DFT results

Ge2Si13As (space group P1), close pair / DFT-r2SCAN / E_int of the pair (< 0 for attraction): -0.112 eV
LiSn7Se8 (space group I4/mmm), two solute atoms far from each other / DFT-HSE06 (remark: doubtful: it includes the strain energy of another functional's geometry) / E_int of the pair (< 0 for attraction): 0.089 eV